Calculated properties

| compound | system | method | remark | equilibrium charge state for EF = E_VBM of a-La2O3 [e] | stable charge state with the Fermi level at the conduction band minimum of a-La2O3 [e] |
|---|---|---|---|---|---|
| an O vacancy with added H near the interface of amorphous La2O3 on amorphous SiO2 | 6.0 Å into the amorphous SiO2 from interface 1 | HSE06 hybrid DFT | one site in one model; shallow levels aren't counted; the passivant doesn't stay bonded at the defect; includes a wider rearrangement of the stack; its depth differs with its charge | 3 | -1 |